Simulation summary

According to r2SCAN, cubic lithium bismuthide [Fm-3m, No. 225] has an average electron effective mass of 0.34 m₀.
According to r2SCAN, Nb₂Mn₄Si₅ [Ibam, No. 72] has a Mn–Si nearest-neighbor distance of 2.35 Å and a Nb–Si nearest-neighbor distance of 2.55 Å.